## NbAsO4 (P21)
DFT (r2SCAN) results
computed energy band gap: 3.18 eV

## orthorhombic Y<sub>4</sub>Al<sub>5</sub>Si<sub>6</sub> (Cmc2<sub>1</sub>)
DFT (r2SCAN) results
computed energy band gap: 0.00 eV

## Ni6InSb (Pmm2)
hybrid DFT (HSE06) results
computed energy band gap: 0.00 eV

## LaCm3O4Cl4 (Amm2)
hybrid DFT (HSE06) results
computed energy band gap: 5.51 eV